First-principles data

| Formula | Space group | Method | Theoretical E_g [eV] |
|---|---|---|---|
| NaCaBi | F-43m | r²SCAN+rVV10 | 1.57 |
| Fe2AuF3 | C2 | r²SCAN+U | 1.92 |
| Ca3BiI3 | Pm-3m | DD-r²SCANH with spin-orbit coupling | 1.98 |
| AcAgO2 | R-3m | GW (G0W0 from r²SCAN) | 4.26 |